DFT results

elementary step Al(acac)(CH3CH(CH2)CH3)2* → Al(acac)(CH3CH(CH2)CH3)* + CH3CH(CH2)CH3* over NiAl(110) with mixed Al/Ni termination, acac: acetylacetonate / rev-vdW-DF2 / Al-C distance in the transition state (breaking bond): 2.63 Å / magnitude of the transition state's imaginary frequency (rigid slab): 55 cm-1 / net Bader charge on the adsorbate in the transition state: -1.29 e / zero-point correction to the forward barrier: -0.04 eV
Al(CH3)BrCl* dissociation into AlBrCl* and CH3* on the Al/Sc-terminated Al3Sc(111) surface / rev-vdW-DF2 / Al-C distance in the transition state (breaking bond): 2.40 Å / magnitude of the transition state's imaginary frequency (rigid slab): 156 cm-1 / net Bader charge on the adsorbate in the transition state: -1.21 e / zero-point correction to the forward barrier: -0.03 eV
Al(CH2CHCH2)I* dissociation into AlI* and CH2CHCH2* on the Al/Rh-terminated RhAl(110) surface / rev-vdW-DF2 / Al-C distance in the transition state (breaking bond): 2.86 Å / magnitude of the transition state's imaginary frequency (rigid slab): 90 cm-1 / net Bader charge on the adsorbate in the transition state: 0.24 e / zero-point correction to the forward barrier: -0.03 eV
reaction between adsorbed Al(CH3CH(CH2)CH3)3Cl and adsorbed TaCl4 that yields adsorbed Al(CH3CH(CH2)CH3)2Cl and adsorbed Ta(CH3CH(CH2)CH3)Cl4 on the Al-terminated (110) surface of Al3Ta / rev-vdW-DF2 (remark: the surface itself rearranges) / Al-C distance in the transition state (breaking bond): 2.32 Å / C-Ta distance in the transition state (forming bond): 2.52 Å / magnitude of the transition state's imaginary frequency (rigid slab): 318 cm-1 / net Bader charge on the adsorbate in the transition state: -2.61 e / zero-point correction to the forward barrier: 0.06 eV